| Crystal | Space group | System | Method | Remark | Result |
|---|---|---|---|---|---|
| NH$_2$ adsorbed on chlorinated rutile TiO$_2$(110) with 2.6 terminal and 2.6 bridging Cl per nm² | - | molecular adsorbate, areal density 0.87 nm⁻² | r2SCAN+rVV10 | - | minimum N-Ti distance between adsorbate N and surface Ti 2.14 angstrom; minimum H-bond length, adsorbate N-H···Cl (H···acceptor distance) 2.57 angstrom; largest adsorption-induced change in N-H bond length -0.008 angstrom |
| aluminum nitride | - | molybdenum interstitial | hybrid DFT (HSE06) | a lower state may be missing; this method missed its lab check on levels | ZPL energy for electron capture by the +2 charge state 2.89 eV; Franck–Condon relaxation energy on electron trapping by the +2 charge state 0.61 eV; ⟨ħω⟩ (e⁻ capture, initial q = +2) 93 meV; classical electron capture barrier for charge state +2 2.15 eV; luminescence peak if a centre of charge +2 captures an electron radiatively 2.28 eV; spectral width of the emission at T = 300 K (e⁻ capture, initial q = +2) 0.58 eV |
| gas-phase dissociative ionization e⁻ + SiCl2(NMe3) → SiCl2⁺ + NMe3 + 2 e⁻ | - | - | PBE0-D3(BJ)//ωB97X-D3(BJ) | not checked against measurements | thermodynamic threshold (T = 0 K) 10.67 eV |
| InNiY | P-62m, No. 189 | relaxed using the r2SCAN functional | r2SCAN + SOC | - | ρ₀λ product along a (constant mean free path approximation) 19.5 ×10⁻¹⁶ Ω m²; ρ₀λ product along c (constant mean free path approximation) 9.33 ×10⁻¹⁶ Ω m²; ρ·λ (constant-MFP model, with ρ taken as 3/Tr σ) 14.3 ×10⁻¹⁶ Ω m² |
| beta-silicon nitride | - | germanium atom occupying a nitrogen lattice site, nitrogen site having 3 silicon neighbours, mean distance 1.73 Å, excess of spin-up over spin-down worth 0 μB at charge +1 and 1 μB at charge 0 | DD-r2SCAN | one charge is never the lowest (negative U); such values missed their lab check | vertical luminescence energy for conduction-band electron capture, initial defect charge +1 1.51 eV; vertical photoionisation energy for electron release from charge state 0 4.08 eV; vertical optical emission energy, defect to valence band, charge 0 before capture 2.88 eV; vertical photoionization energy for hole emission from charge state +1 5.44 eV |
| rutile TiO$_2$ codoped with 1 Dy_Ti and 1 F_O per 8 f.u. | - | lowest in energy of the arrangements tried, relaxed to σ$_{ij}$ = 0, Cm space group | r2SCAN+rVV10 | not checked against measurements; 4f levels left out | O weight at the valence band maximum (VBM) 0.97; Ti-projected weight of the conduction band edge 0.95 |
| clean silicon (001) 2×1 surface under an equibiaxial in-plane strain of +3.0% | - | reaction C (adatom) + Si (top layer) → C (top layer) + Si (adatom) (an adatom's exchange into the top layer), lateral cell area of 2.51 nm² | transition-state theory on r2SCAN+rVV10 | not checked against measurements; a bare dimer is flat rather than buckled in some state; on this stretched face a flat dimer may be lower | log k (base 10, s⁻¹), 400 °C 5.7; log k (base 10, s⁻¹), 600 °C 7.4; log k (base 10, s⁻¹), 800 °C 8.5; log k (base 10, s⁻¹), 1000 °C 9.2 |
| TaCl$_5$/Si(110):H, with each top-layer Si bonded to a single H | - | molecular adsorbate, areal density 0.80 nm⁻² | ωB97M-V//r2SCAN+rVV10 | not checked against measurements | energy of adsorption, negative when adsorption is favorable -0.56 eV |
| a Si dangling bond (backed by three O) near the interface of SiO2 on Si0.75Ge0.25(110) strained to Si | - | 4.3 Å into the amorphous SiO2 from interface 2, total charge 0, reaction: Si• + NH3 → Si-NH2 + H | HISS | one path at one site in one model; the bonds that change differ from those named; an end point may not be fully relaxed; the products have a lower arrangement; not checked against measurements | E$_a$,rev 0.54 eV |
| surface of dried amorphous SiO$_2$, with exposed Si atoms under strain and 1.4 free OH per square nanometre | - | Hf atom (bonded to O and 11 C, and to O of the surface) of intact adsorbed Hf(MeCp)2Me(OMe), areal coverage of 0.69 per square nanometer | r2SCAN on r2SCAN+rVV10 geometries | one small patch, and a learned potential made the glass; the surface is metastable, as it has a lower form | net Bader charge of the hafnium atom in the ground state 2.20 e; Hf Bader charge (core-hole state, incl. hole charge) 2.08 e; Bader electrons gained by the adsorbate upon core-hole creation (overestimates the charge transfer) 0.12 |
| gallium arsenide | - | chlorine atom occupying an arsenic lattice site, neutral, Cl relaxed off-center | r2SCAN + T-matrix and Boltzmann transport | this method missed its lab check; rough, as an atom is too loosely held to be harmonic | lattice thermal conductivity at 300 K for a defect concentration of 1 × 10¹⁷ cm⁻³ 42.3 W m-1 K-1; lattice component of the thermal conductivity at 300 K with 1 × 10¹⁸ defects per cm³ 40.3 W m-1 K-1; lattice thermal conductivity at 300 K for a defect concentration of 1 × 10¹⁹ cm⁻³ 30.4 W m-1 K-1; κ$_{ph}$ (T = 300 K, N$_{def}$ = 1 × 10²⁰ cm⁻³) 13.2 W m-1 K-1; κ$_{ph}$ (T = 300 K, n$_{def}$ = 1 × 10²¹ cm⁻³) 4.06 W m-1 K-1 |
| isolated Ar⁰–Cs⁰ atom pair | - | lowest electronic state found, classical scattering, repulsive part of the potential, vs. center-of-mass energy | scalar-relativistic Hartree-Fock | not checked against measurements | diffusion cross-section Q⁽¹⁾ at E = 100 eV 5.44 Å²; diffusion cross-section Q⁽¹⁾ at E = 300 eV 3.07 Å²; diffusion cross-section Q⁽¹⁾ at E = 1000 eV 1.47 Å²; diffusion cross-section Q⁽¹⁾ at E = 3000 eV 0.705 Å² |
| double-layer HfS$_2$ with a 180° interlayer rotation and atomic planes stacked AbC CbA from bottom to top | - | under -4% biaxial strain, stacking listed bottom to top, anions in uppercase | HSE06-D3(BJ) on r2SCAN+rVV10 geometries | not checked against measurements; sensitive to the layer spacing, which this method didn't relax | stacking energy with respect to AbC AcB 94.96 meV per unit cell |
| amorphous In-Ga-Zn-O (In:Ga:Zn = 4:1:1) | - | O atom (bonded to 3 In and 1 Ga at 2.07 to 2.22 Å), undefected host, quenched structure no. 2 | LAK on r2SCAN geometries | such values missed their lab check; a learned potential made the glass | ¹⁷O NMR quadrupolar coupling parameter C_Q -1.92 MHz |
| hydrogen interstitial close to the amorphous HfO$_2$/amorphous SiO$_2$ interface | - | distance to interface 2 = 4.0 Å, in a-HfO$_2$, CN(O) = 1 at q = +1, CN(Hf) = 3 at q = -1 | DFT (r2SCAN) | one site in one model; its depth differs with its charge; the same calculation in HSE06 missed its lab check | (+1/-1) charge transition level above the a-HfO$_2$ VBM 3.19 eV |
| gas-phase reaction [Mg(OH)2]2 → 2 Mg(OH)2 | - | - | ωB97M-V//PBE0-D3(BJ) in PySCF | not checked against measurements | Δ$_{diss}$H(298 K) 283.6 kJ mol⁻¹ |
| a-Si$_2$N$_2$O with mixed termination (1.7 NH$_2$ + 3.4 OH + 3.4 NH per nm²) | - | reaction O-H* + GeCl4 → O-GeCl3* + HCl, slab cell with a surface area of 1.18 nm² | rev-vdW-DF2//r2SCAN+rVV10 | r2SCAN+rVV10 missed its lab check on barriers; its edge-sharing tetrahedra may be unusually reactive; one patch of a glass that a learned potential made; the slab has a lower form | ΔE‡ relative to the separated reactants 0.09 eV |
| Mo(cyclo[CCHCHCHCH]) adsorbed on Mo(111) | - | - | rev-vdW-DF2 | - | net charge of the adsorbed species by Bader analysis -0.92 e; work-function difference between the surface with and without the adsorbate, one adsorbate per 1.2 nm² -0.22 eV; largest harmonic frequency of the adsorbed species 3097 cm⁻¹ |
| Ti at the Σ7 (0001) twist grain boundary in hcp Ru | - | one solute atom per 1.33 nm² | DFT (PBEsol) | only its sign in r2SCAN was checked against measurements | Rice-Wang change in cleavage work per impurity atom (negative when embrittling), impurity at its minimum-energy site on either cleaved surface -0.18 eV |
| Fe-doped monoclinic ZrO$_2$ (P21/c) with Fe on 6.25% of cation sites and charge-compensating vacancies on 1.56% of O sites | - | fully relaxed, single Zr$_{30}$Fe$_2$O$_{63}$ SQS | r2SCAN+rVV10 | - | Bader charge of Fe (average) 1.86 e; Bader charge of Zr (average) 2.68 e; Bader charge of O (average) -1.33 e |
| Si (Fd-3m) with C on 0.781% of the Si sites (3.9×10²⁰ cm⁻³) | - | periodic array of neutral dopants, at the undoped r2SCAN lattice, no spin-orbit coupling | LAK on r2SCAN geometries | not checked against measurements | v$_{doped}$/v$_{undoped}$ (conduction band velocity, supercell folding corrected, at the filling level for one electron per dopant) 0.96; unfolded CB spectral weight at E$_F$ assuming 1 e⁻ per dopant 92 %; C character of the conduction band at the Fermi level corresponding to one electron per dopant 1.7 %; pre-doping CB weight on the replaced atom at E$_F$ for 1 e⁻ per dopant 0.8 % |
| 5-layer stack of MoS2 in AbA BcB CbC BcB CaC stacking | - | site order: bottom to top, uppercase = anion | DFT-LDA | not checked against measurements; the LDA lacks long-range dispersion | per-interface interlayer cohesive energy 12.72 meV/Å² |
| amorphous In-Ga-Zn oxide (In:Ga:Zn = 2:1:1) | - | O atom (bonded to 2 In and 1 Ga at 1.97 to 2.07 Å), defect-free, quenched sample 1 | r2SCAN with semicore states | such values missed their lab check; a learned potential made the glass | ¹⁷O NMR quadrupolar coupling parameter C_Q 4.15 MHz |
| the reaction Ni(CH3C(O)CHC(CH2)O)(acac)* → Ni(acac)* + CH3C(O)CHC(CH2)O* on Ni/Si-terminated NiSi(111) | - | acac: acetylacetonate | harmonic transition-state theory on rev-vdW-DF2 | this method missed its lab check on barriers; close to its periodic image, so may depend on the cell's size; the surface itself rearranges; the barrier may be too low, as DFT didn't follow the whole path | lg(k$_{fwd}$/s⁻¹) at 200 °C 6.0; lg(k$_{fwd}$/s⁻¹) at 300 °C 7.1; lg(k$_{fwd}$/s⁻¹) at 400 °C 8.0 |